UTc3C (space group Pm-3m)
functional: DFT (r2SCAN)
incompressibility: 253 GPa

YMgPd2 (space group No. 225)
functional: DFT (r2SCAN)
incompressibility: 96 GPa